trigonal Mg3RhPt2 (P-3m1), substitutional calcium impurity at the magnesium site (Ca_Mg) (next to 4 Pt and 4 Rh), substitution level 1/24; r²SCAN; unit-cell edge length a 4.424 Å; unit cell dimension c 10.82 Å; mean distance between the dopant and its 8 nearest neighbours 2.792 Å; lattice volume change on a per-atom basis 1.369 %
rhombohedral Pd3Pb (R-3m); r²SCAN; unit-cell edge length a 5.766 Å; unit cell dimension c 7.065 Å; calculated density 12.89 g/cc; average nearest-neighbor distance 2.883 Å; average nearest-neighbor distance around Pb (CN = 12) 2.883 Å [experiment: Pd3Pb (zvyagintsevite, Pm-3m): density 13.32 g/cm³]
orthorhombic YCuSi (Pmmm), substitutional antimony impurity at the silicon site (Sb_Si), substitution level 1/8; r²SCAN; unit-cell edge length a 3.936 Å; length of lattice vector b 4.092 Å; unit cell dimension c 7.118 Å; mean distance between the dopant and its 3 nearest neighbours 2.519 Å; lattice volume change on a per-atom basis 2.552 %
NdGa6 (P4/nbm), Lu substituting for Nd, 1 in 4; PBEsol; unit-cell edge length a 5.880 Å; unit cell dimension c 7.595 Å; mean distance between the dopant and its 12 nearest neighbours 3.129 Å; lattice volume change on a per-atom basis -1.234 %
CoCu (R-3m); r²SCAN; unit-cell edge length a 2.490 Å; unit cell dimension c 24.75 Å; calculated density 9.178 g/cc; average nearest-neighbor distance 2.453 Å; shortest interatomic distance d_min 2.416 Å
rhombohedral GaS (R-3m), substitutional mercury impurity at the gallium site (Hg_Ga), substitution level 1/14; r2SCAN+D3(BJ); unit-cell edge length a 3.626 Å; unit cell dimension c 22.84 Å; mean distance between the dopant and its 4 nearest neighbours 2.560 Å; lattice volume change on a per-atom basis 0.400 %
tetragonal Mg3BN3 (P4/mmm); HSE06; unit-cell edge length a 3.081 Å; unit cell dimension c 7.853 Å; calculated density 2.802 g/cc; average nearest-neighbor distance 1.748 Å; shortest interatomic distance d_min 1.337 Å [experiment: Mg3BN3 (tetragonal, high-pressure phase): density 2.75 g/cm³]
BaRhF6 (R-3m), O substituting for F, 1 in 18; r²SCAN; unit-cell edge length a 7.486 Å; unit cell dimension c 7.221 Å; average nearest-neighbor distance at the doped site 1.736 Å; lattice volume change on a per-atom basis 0.647 %
orthorhombic Hf2Zn3Ga (Fmmm), substitutional magnesium impurity at the zinc site (Mg_Zn) (site 2 of 2), substitution level 1/18; r²SCAN; unit-cell edge length a 6.315 Å; length of lattice vector b 8.560 Å; unit cell dimension c 14.82 Å; mean distance between the dopant and its 3 nearest neighbours 2.502 Å; lattice volume change on a per-atom basis 0.978 %
rhombohedral In3Ga3WO12 (R3); HSE06; unit-cell edge length a 9.325 Å; unit cell dimension c 8.538 Å
tetragonal TiNbSe (P4/nmm), substitutional phosphorus impurity at the selenium site (P_Se), substitution level 1/8; r2SCAN+D3(BJ); unit-cell edge length a 3.348 Å; unit cell dimension c 9.641 Å; mean distance between the dopant and its 5 nearest neighbours 2.496 Å; lattice volume change on a per-atom basis -1.513 %
Fe5PtPd4 (P4/mmm), Li substituting for Pd (site 1 of 2), 25% Li; PBEsol; unit-cell edge length a 2.649 Å; unit cell dimension c 18.82 Å; mean distance between the dopant and its 12 nearest neighbours 2.680 Å; lattice volume change on a per-atom basis -0.365 %